compound & space group & system & functional & heat of solution of Mn [eV] & heat of solution of Mn at saturation [eV] & change of volume by one atom of Mn [Å³] \\
\hline
ScHf4N4 & I4/m & dilute Mn solute & DFT-r2SCAN & 1.16 & 1.26 & -2.3 \\